DFT results

| compound | symmetry | case | functional | remark | result |
|---|---|---|---|---|---|
| Sn2S3Se | P3m1 | - | rev-vdW-DF2 | - | ΔEf -0.2 eV per atom |
| ZnMg3O4 | P4/mmm | - | SevenNet-l3i5 (machine-learned potential) | - | cell volume per atom 10 Å3/atom |
| In7P5As2 | Imm2 | Imm2-ordered, unlike-pair fraction 48% | SCAN | doubtful: it includes the strain energy of another functional's geometry | ΔE relative to the Imm2 ordered structure (29% unlike pairs) -0.263 meV per atom |
| CuInO2 | R-3m | lattice fixed to that of LaCuO2 | DFT-PBE | - | average Fermi velocity 1.688 10⁵ m/s |